Calculated properties

Crystal	Space group	System	Functional	Remark	Result
monoclinic HfO₂	P2₁/c, No. 14	Nb–Mg complex (Nb_Hf–Mg_Hf), charge -2, spin 1/2, about C1 symmetry, nucleus: O with 1 Nb at 2.04 Å and 2 Hf at 2.04 to 2.14 Å, 2.04 Å from the atom with the most spin	hybrid DFT (HSE06)	-	¹⁷O A-tensor eigenvalue of smallest magnitude -4.58 MHz; ¹⁷O A-tensor eigenvalue of intermediate magnitude 5.92 MHz; largest-magnitude principal value of the ¹⁷O hyperfine tensor 6.47 MHz; A_iso^core(¹⁷O) 1.12 MHz
Ni₂Al₃	P-3m1, No. 164	Co diffusion by exchange with a vacancy, occupying the Al lattice site, associated with a missing Al atom	DFT (r2SCAN)	not checked against measurements; an upper bound; activation energies built on it missed their lab check	migration energy in the (001) plane 1.08 eV; upper limit on the migration energy for diffusion in all three dimensions 1.12 eV; maximum saddle-point energy of the dopant-moving jumps, with the lowest dopant–vacancy pair as zero 1.07 eV
amorphous Ga-Zn oxide (Ga:Zn = 1:1)	-	Ga atom (bonded to 4 O; 3.86 Å from the defect) at interstitial H (charge -1; as a hydroxyl; nearest metals Zn at 2.4 Å, Zn at 2.5 Å, Ga at 2.6 Å, Ga at 2.8 Å and Zn at 3.0 Å)	LAK on r²SCAN geometries	such values missed their lab check; a learned potential made the glass; metals trap two of the electrons; includes a lasting rearrangement of the glass	nuclear quadrupole coupling constant C_Q of ⁷¹Ga -19.6 MHz
P* on Al-terminated NiAl(100) (* = surface-bound atom)	-	-	optB88-vdW//rev-vdW-DF2	the same calculation in rev-vdW-DF2 missed its lab check	formation energy w.r.t. PH₃(g) + H₂(g) -2.00 eV
single Sn atom adsorbed at a close-packed step of W(110)	-	-	transition-state theory on PBEsol with r²SCAN+rVV10's prefactor	the same calculation in r2SCAN+rVV10 missed its lab check on barriers	interlayer mass-transport rate per path, hopping mechanism, downward, at 25 °C 0.26 s⁻¹; interlayer mass-transport rate per path, hopping mechanism, downward, at 100 °C 100 s⁻¹; interlayer mass-transport rate per path, hopping mechanism, downward, at 250 °C 91000 s⁻¹; interlayer mass-transport rate per path, hopping mechanism, downward, at 400 °C 3.9e+06 s⁻¹
amorphous In-Ga-Zn oxide (In:Ga:Zn = 1:2:1)	-	Ga atom (bonded to 4 O; to 5 O without the defect; 3.73 Å from the defect) at interstitial H (charge -1; as a hydroxyl; nearest metals Zn at 2.5 Å, Ga at 2.5 Å, Ga at 2.6 Å, Zn at 2.9 Å and Ga at 3.1 Å)	LAK on r²SCAN geometries	such values missed their lab check; a learned potential made the glass; it may ionize in a larger cell; metals trap two of the electrons, and in HSE06 such forms are almost never as stable as charge +1; includes a lasting rearrangement of the glass	nuclear quadrupole coupling constant C_Q of ⁷¹Ga -17.2 MHz
(0001) face of bare cobalt	-	ordered monolayer of the carboxylic acid C13H10O2 (R-COOH → RCOO* + ½ H2, R = biphenyl-4-yl), 3.17 molecules/nm², 1 per cell	optB88-vdW on rev-vdW-DF2 geometries	not checked against measurements; uncertain by about 0.2 μB	change in spin moment of the ferromagnetic slab upon adsorption -0.1 μB per molecule
near-interface N_O in an a-HfO₂/a-InGa₃Zn₂O₈ stack	-	interface 1, depth 1.5 Å into a-InGa₃Zn₂O₈, CN(Ga) = 2, CN(Hf) = 1	hybrid DFT (HSE06)	one site in one model; the glass itself may hold the carrier; includes a wider rearrangement of the stack; not converged with the cell's size; this method missed its lab check	defect level (+1/-1) above EV of a-InGa₃Zn₂O₈ 2.72 eV; EC − Et (+1/-1, a-InGa₃Zn₂O₈) 0.14 eV; defect level (+1/-1) above EV of a-HfO₂ 2.21 eV; EC − Et (+1/-1, a-HfO₂) 3.35 eV
cubic diamond (C)	-	C–As complex (Cᵢ–As_C), charge -1, Cs symmetry, local vibrational mode: the 3rd highest of 5 found about its light atoms, mostly of atoms other than the defect's C	PBEsol at r²SCAN's lattice	the defect has a further local mode, which wasn't calculated	harm. freq. 1450 cm-1
non-crystalline In-Ga oxide of metal composition In:Ga = 1:2	-	Ga atom (bonded to 5 O; to 4 O without the defect; 3.82 Å from the defect) at interstitial H (charge +1; as a hydroxyl; nearest metals Ga at 2.5 Å, Ga at 2.6 Å, Ga at 2.8 Å, Ga at 2.9 Å and In at 3.1 Å)	DFT (r2SCAN)	such values missed their lab check; a learned potential made the glass; includes a lasting rearrangement of the glass	nuclear quadrupole coupling constant C_Q of ⁷¹Ga -29.3 MHz; asymmetry parameter of the nuclear quadrupole interaction 0.64
monoclinic Ga₂O₃	-	Sn–Ca complex (Sn_Ga–Ca_Ga), charge +1, spin 1/2, on the Ga site with 6 O at a mean 2.00 Å and the Ga site with 6 O at a mean 2.00 Å, about C1 symmetry, nucleus: Sn with 6 O at 2.02 to 2.10 Å, part of the defect, 5.03 Å from the atom with the most spin	DD-PBE0 on HSE06 geometries	-	atomic spin population (Voronoi partitioning) 0.000 electrons
RuAl	Pm-3m	cleavage on the (311) plane, cut between atomic planes 0.45 Å apart, with Ru outermost on one side and Al on the other	RPBE on rescaled r²SCAN geometries	not checked against measurements; may be of another magnetic state	Griffith work of fracture after relaxation in a 1×1 in-plane cell (both fracture surfaces together) 4.85 J m-2; sum of the unrelaxed surface energies of the two cleavage faces (γ1 + γ2) 5.14 J m-2; maximum traction under rigid separation (estimated at the r2SCAN peak-traction opening) 31.0 GPa
Ru(0001), with a quarter layer of O in hcp hollows (2×2)	-	surface Ru atom (bonded to H, O and 9 Ru, and to Si of the adsorbate; 1.0 Å below the adsorbate-free surface's top heavy atom) beside intact adsorbed SiH2(NEt2)2, coverage 0.57 per nm²	r²SCAN on r²SCAN+rVV10 geometries	partly dissociated, with a bond stretched by over 18%; at best metastable, as a reacted form is lower; a bond of the surface opens	Bader charge on Ru in the ground state 0.12 e; Ru Bader charge (core-hole state, incl. hole charge) -0.18 e
elementary step Ti(CH₃)Cl₃* → TiCl₃* + CH₃* on Ti₅Si₃(0001) with mixed Si/Ti termination	-	-	harmonic transition-state theory on optB88-vdW//rev-vdW-DF2	the same calculation in rev-vdW-DF2 missed its lab check on barriers; the program warned about an electronic state; a stray imaginary mode, so a lower structure may lie near; it probably has a faster way to split	log10(kf/s⁻¹) at 200 °C 11.2; log10(kf/s⁻¹) at 300 °C 11.6; log10(kf/s⁻¹) at 400 °C 11.8; log10 kb (s⁻¹ per site, unit coverages) at 300 °C -4.9
an In vacancy near the interface of Al2O3 on cation-terminated In0.5Ga0.5As(001)	-	0.3 Å into the In0.5Ga0.5As from interface 2, the lower cation-terminated (001) face of In0.5Ga0.5As against Al2O3, at a site bonded to 2 As + 3 O	hybrid DFT (HSE06)	one site in one model; one charge is only metastable; the defect moves or rebonds away from this site; includes a wider rearrangement of the stack; not converged with the cell's size; this method missed its lab check; includes rebonding	Franck–Condon (vertical) charge transition level, +2 → +1, above the In₀.₅Ga₀.₅As valence band edge 0.24 eV; lattice relaxation energy following the vertical +2 → +1 transition 0.90 eV; ΔQ (+2/+1) 14.0 amu^½ Å
Mo	Im-3m	ordered alloy with V on 1 of 16 Mo sites, neutral Mo15V cell of symmetry Pm-3m, in tension along [100], other stresses relaxed	DFT (PBEsol)	-	tensile Cauchy stress σ at a strain of 1% 3.90 GPa; tensile Cauchy stress σ at a strain of 2.5% 9.29 GPa; tensile Cauchy stress σ at a strain of 5% 17.2 GPa; tensile Cauchy stress σ at a strain of 7.5% 24.0 GPa; tensile Cauchy stress σ at a strain of 10% 28.4 GPa; tensile Cauchy stress σ at a strain of 11.2% 29.5 GPa